- Li2YScSe4 [P2/m], neutral Y-on-Li antisite (Y_{Li}) (site 2 of 2), relative to the pure elements, supercell of 32 atoms: DFT (r2SCAN) energy of formation -0.60 eV
- CsH4AlO2F4 [C2/c], neutral Al interstitial, 24-atom cell, from the pure elements: DFT (PBEsol) energy of formation 2.05 eV
- TaPd6Al [P4/mmm], neutral Ta-on-Al antisite, 32-atom cell, from the pure elements: hybrid DFT (HSE06) (remark: doubtful: it includes the strain energy of another functional's geometry) energy of formation 2.04 eV
- Y5Hf3N8 [R-3m], neutral N vacancy defect (Vac_{N}) (next to 3 Hf and 3 Y), relative to the pure elements, supercell of 32 atoms: DFT (r2SCAN) energy of formation 4.63 eV
- Ti3InN2 [P63/mmc], neutral N vacancy defect (Vac_{N}), relative to the pure elements, supercell of 48 atoms: r²SCAN+SOC (remark: doubtful: it includes the strain energy of another functional's geometry) energy of formation 3.80 eV
- W2MoS4Te2, neutral Te-on-S antisite (Te_{S}) (site 4 of 4) in a sheet, relative to the pure elements, supercell of 27 atoms: vdW-DF3-opt2 (remark: doubtful: it includes the strain energy of another functional's geometry) energy of formation 1.16 eV
- Ga4Al6P5Sb5 [P1], neutral P vacancy defect (Vac_{P}) (site 1 of 5), relative to the pure elements, supercell of 40 atoms: DFT (r2SCAN) energy of formation 3.97 eV
- Ta2NbWC2 [P3m1], neutral Ta vacancy (site 1 of 2), 24-atom cell, from the pure elements: PET-OMat-S (machine-learned potential) energy of formation 4.52 eV